Within DFT-HSE06, O vacancy with added F near the amorphous HfO2/amorphous InGaZnO4 interface (1.9 Å from interface 1 on the amorphous HfO2 side) (remark: one site in one model; includes a wider rearrangement of the stack; a lower structure may be missing; not checked against measurements) is found to have a binding energy (positive if bound) relative to interstitial F 5.5 Å into the amorphous HfO2 (Fermi level at the VBM of amorphous InGaZnO4) of -3.07 eV, a binding energy (positive if bound) relative to interstitial F 5.5 Å into the amorphous HfO2 (Fermi level at mid-gap of amorphous InGaZnO4) of -0.45 eV and a binding energy (positive if bound) relative to interstitial F 5.5 Å into the amorphous HfO2 (Fermi level at the CBM of amorphous InGaZnO4) of 0.65 eV.